Computed values

optB88-vdW predicts that LiZn$_2$AlSe$_4$ [I$\bar{4}$] (remark: without LO-TO splitting) has an ω$_{max}$(Γ) of 385 cm⁻¹. DFT-HSE06 predicts that LaYCo [Immm] (+1.6% uniaxial deformation along [100]) (remark: without LO-TO splitting) has an ω$_{max}$(Γ) of 181 cm⁻¹. DFT-r2SCAN gives SnSiC [P$\bar{3}$m1] (uniaxially strained by +3% along [1$\bar{1}$00], zero transverse strain) (remark: without LO-TO splitting) an ω$_{max}$(Γ) of 826 cm⁻¹. DFT-HSE06 predicts that ScInSe$_2$ [P6$_3$/mmc] (+1% equibiaxial strain in (0001)) (remark: without LO-TO splitting) has an ω$_{max}$(Γ) of 295 cm⁻¹. DFT-PBEsol gives Sr3LaY3O9 [R3] (remark: without LO-TO splitting) an ω$_{max}$(Γ) of 633 cm⁻¹. PET-OMat-S (machine-learned potential) gives TaVAsP [Imm2] (remark: without LO-TO splitting) an ω$_{max}$(Γ) of 376 cm⁻¹. DFT-PBEsol predicts that Cd$_3$Zn$_2$Sn [P4/mmm] (remark: without LO-TO splitting) has an ω$_{max}$(Γ) of 139 cm⁻¹. DFT-r2SCAN predicts that Zn5SSe4 [R3m] (remark: without LO-TO splitting) has an ω$_{max}$(Γ) of 317 cm⁻¹. DFT-HSE06 predicts that Li3ScAs2 [P-3m1] (on the lattice of Li3GdAs2) (remark: without LO-TO splitting) has an ω$_{max}$(Γ) of 425 cm⁻¹. DFT-PBEsol predicts that GaTaO4 [C2/m] (remark: without LO-TO splitting) has an ω$_{max}$(Γ) of 922 cm⁻¹. DFT-HSE06 gives Hf$_3$TiO$_8$ [I$\bar{4}$2m] (remark: without LO-TO splitting) an ω$_{max}$(Γ) of 768 cm⁻¹. N12 predicts that RbCaH2F [P4/mmm] (+1.6% uniaxial strain along [100], other dimensions held) (remark: without LO-TO splitting) has an ω$_{max}$(Γ) of 1094 cm⁻¹.